First-principles data

With HSE06-D3(BJ)//r2SCAN+rVV10, we obtain for the etch step (*N)2SiF2 + HF(g) + H2O(g) → (*N)SiF3 + *NH + H2O(g) (HF breaking the Si-N back bond, with H2O as the proton's relay; once the site has reacted with 1 HF; the site also has a dative bond to *NH2) on β-Si3N4(0001) with 6.0 OH and 6.0 NH per nm² (1.50 nm² cell) (remark: not checked against measurements; the surface is metastable, as it has a lower form) an E_coads (both molecules before reaction, negative when bound) of -1.40 eV, a ΔE (separated reactants → separated products) of -0.68 eV and a reaction energy from separated reactants to adsorbed products of -1.14 eV.